Calculated properties

| compound | symmetry | theory | mean density of states in a window of roughly ±0.2 eV centred on EF [states/eV per atom] | near-EF spin polarization [%] | largest on-site spin moment [μ_B] |
|---|---|---|---|---|---|
| TlErS2 | No. 194 | DFT-HSE06 | 0.830 | -94.72 | 2.829 |